compound; space group; functional; remark; net moment [μB per atom]
trigonal Cr₂Ga₄O₉; P-3c1; r2SCAN+U; -; 0.00
orthorhombic Fe₆TbGe₆; Immm; r²SCAN; 4f moments left out; 0.00
orthorhombic InSrON; Pca2₁; HSE; -; 0.00
trigonal AgCuBa₆; P-31c; r²SCAN; -; 0.00
Cd2ZnSe2S; Imm2; HSE; -; 0.00
rhombohedral AlZn₃Mg₂; R-3m; r²SCAN; -; 0.00
hexagonal dilithium peroxide; -; PBE0; -; 0.00
LaGeBi; Cmcm; rev-vdW-DF2; -; 0.00
orthorhombic MgSiN2; Pna21; r2SCAN+rVV10; -; 0.00
Y2Zn17; R-3m; GGA-PBEsol; -; 0.00
monoclinic TiCuAg₂O₄; P2/m; r2SCAN+U; -; 0.00
Mn2Co4GaGe; P4/mmm; r²SCAN; -; 1.16
orthorhombic TaCu₃Te₂Se₂; Cmm2; r²SCAN; -; 0.00
cubic OsSr₂H₆; Fm-3m; r²SCAN; -; 0.00
SrBi2O6; P-31m; r²SCAN; -; 0.00
monoclinic Bi₃SeS₃; P2₁/m; r2SCAN+rVV10; -; 0.00
tetragonal MoTa₅; P4/mmm; r²SCAN; -; 0.00
monoclinic NaNbO₈P₂; P2₁/c; r²SCAN; -; 0.00
wurtz-stannite CdLi₂GeS₄; -; r2SCANh; -; 0.00
forsterite (dimagnesium silicate); -; r²SCAN; -; 0.00
tetragonal Pd₄SrSb₂; I4/mcm; r2SCAN+rVV10; -; 0.00
defect chalcopyrite Al₂HgTe₄; -; r²SCAN; -; 0.00
orthorhombic SnMnCaO₄; Imma; r2SCAN+U; -; 0.00
tetragonal double perovskite GaSr₂SbO₆; -; r²SCAN; -; 0.00